Computed values

According to r2SCAN+rVV10, amorphous Al67B33 oxide (remark: a learned potential made the glass) has a density of 2.816 g/cm3, an E-modulus of 117 GPa, an average coordination number of the cations of 4.10, an average bond length d$_{avg}$ of 1.704 Å and an E$_{form}$ of -2.98 eV per atom.
According to DFT (r2SCAN), a-MoCuSi (atomic ratio Mo:Cu:Si = 78:17:5) (remark: a learned potential made the glass) has a density of 9.523 g/cm3, a mean coordination number ⟨r⟩ of 12.6, an average bond length d$_{avg}$ of 2.810 Å and an E$_{form}$ of 0.284 eV per atom.
According to r2SCAN with HSE06's shift, melt-quenched amorphous La–Ti–Zr–Sc–O (18.2 at.% La, 8.5 at.% Ti, 5.9 at.% Zr, 4.5 at.% Sc and 62.9 at.% O) (remark: a learned potential made the glass) has a calculated Tauc-plot optical bandgap of 4.67 eV and an index of refraction at 633 nm of 2.135.
At the r2SCAN+rVV10 level, melt-quenched amorphous Ta–Hf–Nb–O (21.4 at.% Ta, 5.6 at.% Hf, 2.3 at.% Nb and 70.6 at.% O) (remark: a learned potential made the glass) shows a density of 7.555 g/cm3, an E-modulus of 105 GPa, an average coordination number of the cations of 5.84, an average bond length d$_{avg}$ of 1.997 Å and an E$_{form}$ of -3.12 eV per atom.
At the r2SCAN with HSE06's shift level, melt-quenched amorphous AsSbTeS (atomic ratio As:Sb:Te:S = 5:25:45:25) (remark: a learned potential made the glass) shows an index of refraction at 1550 nm of 4.392.
According to r2SCAN with HSE06's shift, amorphous Sn56Ga30Zn9In5 oxide (remark: a learned potential made the glass) has an index of refraction at 633 nm of 2.061.
According to DFT (r2SCAN), a-FeCoB (atomic ratio Fe:Co:B = 64:18:18) (remark: a learned potential made the glass) has a density of 7.602 g/cm3, a mean coordination number ⟨r⟩ of 12.3, an average bond length d$_{avg}$ of 2.473 Å and an E$_{form}$ of 0.0186 eV per atom.
According to DFT (r2SCAN), melt-quenched amorphous Hf–Ti–Al–La–O (18 at.% Hf, 9.3 at.% Ti, 3.8 at.% Al, 3.5 at.% La and 65.5 at.% O) (remark: a learned potential made the glass) has a static dielectric constant ε$_0$ of 19.7.